Simulation summary

Formula & System & Theory & Remark & Result \\
\hline
bare C54-TiSi2(001) & surface Si atom (bonded to 2 Si and 4 Ti, and to Sn of the adsorbate; 0.1 Å below the adsorbate-free surface's top heavy atom) beside reacted Sn(NMe2)4 (split into C2H6NSn (on Si and Ti), 2 × C2H6N (on Ti) and C2H6N (on Si)), coverage 0.64 per nm² & r2SCAN+rVV10 & the thin slab distorts; the surface is metastable, as it has a lower form; other products may be lower & shortest Si–Si bond length 2.40 Å; length of the longest silicon–silicon bond 2.56 Å; shortest Si-Ti bond distance 2.57 Å; d$_{max}$(Si–Ti) 2.92 Å; r(Si_surf–Sn_ads) 2.74 Å \\
TiCl$_4$(ads) on clean Nb(110) & molecularly adsorbed at 0.81 per nm² & rev-vdW-DF2 & the same calculation in r2SCAN+rVV10 missed its lab check & adsorption energy (negative if bound) -4.31 eV \\
CH$_3$CCHCCH on Al/Co-terminated CoAl(110) & - & rev-vdW-DF2 & - & d(C_ads–Co_surf), shortest 1.91 Å; d(C_ads–Al_surf), shortest 2.07 Å; maximum C–C bond distance in the adsorbate 1.52 Å \\
electron-attachment-induced cleavage of vapor-phase CClBr$_2$I into neutral CBr$_2$I and the atomic chlorine anion & - & CCSD(T)//ωB97X-D3(BJ) & not checked against measurements & minimum energy thermochemically required for the reaction at 0 K -0.67 eV \\
amorphous NbSi$_2$ (a-NbSi$_2$) & melt-and-quench method & PBEsol & a learned potential made the glass & shortest Nb–Nb nearest-neighbor distance 2.74 Å; minimum Nb–Si interatomic distance 2.41 Å; shortest Si–Si nearest-neighbor distance 2.26 Å \\
the (109)[010] symmetric tilt grain boundary in C11b MoSi2 & - & RPBE & not checked against measurements & grain boundary energy per unit area 1.756 J m⁻² \\
reaction MoCp(CO)2(NO)* + O* → Mo(cyclo[CCHCHCHCH])(CO)2(NO)* + OH* on Mo(110) & - & r2SCAN+rVV10//rev-vdW-DF2 & the same calculation in rev-vdW-DF2 missed its lab check; a much lower path may exist; further bonds break past the saddle & activation barrier with respect to the separately adsorbed reactants 2.70 eV \\
the aqueous cleavage of the In-N bond of In(OH)2(H2O)-NHIn(OH)2(H2O) (a cluster model of InN) by HCl & 3 further explicit waters, etchant at 1 mol/L, its parts already together, a path on which the metal first binds the new group & ωB97M-V/C-PCM//B3LYP-D4 & this method missed its lab check; the change with temperature is unreliable; the metal has fewer neighbors than in many solids, so may react far more easily than its film; the metal may hold too few waters; ωB97M-V's barriers on metals are below measured ones; forms with a further bridge, which can be much lower, were left out & lg(k/s⁻¹) per bond from Eyring theory at 80 °C and c(preassociated etchant) = 1 mol/L 3.7 \\
polar orthorhombic (Pca21) ZrO2 with Dy on 18.8% of the cation sites and compensating vacancies on 4.69% of the O sites & stress-free, one quasi-random Zr26Dy6O61 cell & r2SCAN+rVV10 & not checked against measurements; the polar phase is strongly distorted; a more distorted form of the stress-free polar phase is lower & lattice constant a 5.245 Å; b 5.134 Å; unit-cell parameter c 5.167 Å \\
Br⁻ + SiCl$_2$⁺ ion-pair channel of gas-phase SiCl$_2$Br under electron impact & - & PBE0-D3(BJ)//ωB97X-D3(BJ) & not checked against measurements & minimum energy thermochemically required for the reaction at 0 K 8.53 eV \\
isolated system of one neutral rubidium atom and one neutral cadmium atom & CM-frame energies, classical scattering off the repulsive wall of the lowest electronic state found & scalar-relativistic r2SCAN & not checked against measurements & elastic momentum-transfer cross section Q$_m$ at 100 eV 5.02 Å²; elastic momentum-transfer cross section Q$_m$ at 300 eV 3.13 Å²; elastic momentum-transfer cross section Q$_m$ at 1000 eV 1.77 Å²; elastic momentum-transfer cross section Q$_m$ at 3000 eV 0.924 Å² \\
intermediate 2 of the Si(NH$_2$)$_2$F-NHSiH$_3$ + H$_3$PO$_4$ reaction (Si–N cleavage, aqueous, silicon nitride cluster model) & 1 further explicit water, etchant at 1 mol/L, associative path; at this point: adduct & ωB97M-V/SMD//B3LYP-D4 & - & Wiberg index of the scissile Si–N bond to the leaving group 0.81; IAO atomic charge at the Si centre 1.85 e; IAO charge on the leaving N -1.19 e; Wiberg bond index of the newly formed Si–O bond 0.65 \\
amorphous InGaZnO4 & Ga atom (bonded to 4 O at 1.83 to 1.85 Å), defect-free, quenched sample 2 & LAK on r2SCAN geometries & such values missed their lab check; a learned potential made the glass & ⁷¹Ga C_Q -11.5 MHz \\
amorphous Si$_3$N$_4$ with surface densities of 4.3 NH$_2$ and 4.3 NH per nm² & reaction N-H* + Ru(EtCp)(dmpd) → N-Ru(EtCp)* + Hdmpd (Ru(EtCp)(dmpd) = (2,4-dimethylpentadienyl)(ethylcyclopentadienyl)ruthenium) at a full inhibitor layer of butanal (bound by butanal → C4H8O*; 0.9 per nm²), 1.16 nm² supercell, gas pressure 10 Pa & transition-state theory on r2SCAN+rVV10 & not checked against measurements; crowded by its periodic images; from a constrained structure, not a true saddle; its edge-sharing tetrahedra may be unusually reactive; one patch of a glass that a learned potential made; the slab has a lower form; with estimated vibrations & lg(r$_{net}$ / s⁻¹) per site, competing pathways excluded, T = 150 °C -7.6; lg(r$_{net}$ / s⁻¹) per site, competing pathways excluded, T = 250 °C -6.3; lg(r$_{net}$ / s⁻¹) per site, competing pathways excluded, T = 350 °C -5.4 \\
ZrCl4 adsorbed on bare TiN(111), ending in Ti & coverage 1.08 per nm², intact & r2SCAN+rVV10 & this method missed its lab check; partly dissociated, with a bond stretched by over 18%; may include a change of the slab's magnetic state; the slab's magnetism is unchecked; the slab's magnetism is probably much exaggerated; at best metastable, as a reacted form is lower in r2SCAN+rVV10 & adsorption energy (negative if bound) -4.88 eV \\
H-containing amorphous SiBCN (8 at.% H, simulated as Si$_{28}$B$_{24}$N$_{54}$C$_8$H$_{10}$) & one H2O molecule, bottleneck in one cell, ring of 4 Si + 5 B + 9 N, center 1.78 Å from the closest atom of the pristine glass, closest contact d(O–H) = 1.86 Å & r2SCAN+rVV10 & not checked against measurements; the glass is a bond-switching model; for the intact gas, which may also react with the glass; a lower path may be missing & permeation energy barrier ΔE$_{perm}$ (top of the easiest pathway through the glass, with the free gas as zero) -0.19 eV; activation energy for diffusion, from the most stable site to the top of the easiest path through the glass 0.73 eV; ZPE-corrected minus uncorrected permeation barrier 0.09 eV \\